formula	case	functional	mean Bader charge of Nb [e]	mean Bader charge of Zr [e]	mean Bader charge of Ba [e]	mean Bader charge of O [e]
ZrO2 (polar orthorhombic, No. 29) doped with Ba and Nb on 6.25% and 12.5% of the cation sites respectively	fully relaxed, single Zr26Nb4Ba2O64 SQS	r2SCAN+rVV10	2.87	2.68	1.53	-1.32